With r2SCAN on HSE06 geometries, we obtain for O on N's site next to a vacancy of Ga in wurtzite GaN (P63mc) (charge +1, spin 3/2, about Cs symmetry, nucleus: Ga with 4 N at 1.93 to 1.94 Å, 1.93 Å from the atom with the most spin, mean of 2 alike, the higher in isotropic coupling's size of 2 such) (remark: a state with opposed spins is lower; the ground state is unsure; the isotropic part lacks core polarization; in a test radical the isotropic part was over 25% off the all-electron value) an isotropic ⁶⁹Ga hyperfine coupling a of -37.2 MHz and an axial ⁶⁹Ga hyperfine coupling b (A∥ = a + 2b) of -0.34 MHz.